Simulation summary

DFT (r2SCAN) run on Ba3In2MoO9 in P-3m1 finished: elastic constant C11 = 240 GPa, elastic constant C12 = 91.0 GPa, elastic constant C13 = 88.4 GPa, elastic constant C33 = 251 GPa, elastic constant C44 = 73.9 GPa, elastic constant C14 = 1.5 GPa